Calculated properties

Ru2Cr (C2/m), (001)-oriented surface, 12.0 Å film by PBEsol -> WF 4.97 eV
Cu3Ag2 (P4/mmm), (101)-oriented surface, 8.3 Å film by MS1 -> WF 4.27 eV